At the r2SCAN+D3(BJ) level, TiMo2S8 (space group P-3m1) (with the lattice vectors of ZrMo2S8) shows a hole mass (harmonic mean over directions) of 0.844 m_e.

At the r2SCAN+D3(BJ) level, C12H10Cl2CdN2O4 (space group P-1) (remark: doubtful) shows a hole mass (harmonic mean over directions) of 1.797 m_e.

At the vdW-DF2 level, C34H44 (space group P-1) (remark: doubtful) shows a hole mass (harmonic mean over directions) of 7.381 m_e.

According to WC, SrMg3PbN4 (space group Cm) (remark: doubtful: the gap is so narrow that the bands may be inverted) has a hole mass (harmonic mean over directions) of 1.076 m_e.